Simulation summary

amorphous Ga-Zn oxide (Ga:Zn = 5:1), Ga atom (bonded to 4 O; 2.66 Å from the defect) (the lower in shift of 2 such) at an O vacancy with two H 2.7 and 4.2 Å away (charge +2; as one H on metal and a hydroxyl; the missing O was bonded to 3 Ga; the metals nearest to the vacant site are Ga at 2.0 Å, Ga at 2.1 Å, Ga at 2.4 Å, Ga at 2.8 Å and Ga at 3.4 Å) by r2SCAN (remark: not checked against measurements; a learned potential made the glass; without the cell's charged background, about 0.2 eV higher per unit of positive charge; with the core hole its sign may differ) → Ga 1s XPS binding energy shift (initial-state approximation) referenced to the mean of all Ga sites in the defect-free film 0.15 eV, Ga 1s binding energy shift in the initial-state approximation, relative to the same atom without the defect 0.29 eV
the first transition state in the aqueous cleavage of the Zr-O bond of ZrF3-OSi(OH)3 (a cluster model of a silicate of Zr) by HCl, 3 further explicit waters, etchant at 1 mol/L, its parts already together, a path on which the metal first binds the new group; at this point: Zr-Cl forms by ωB97M-V/SMD//B3LYP-D4 → Zr–O(leaving group) Wiberg bond index 0.74, IAO partial charge of the central Zr 1.84 e, IAO charge on the leaving O -0.96 e, forming-bond Zr–Cl Wiberg index 0.16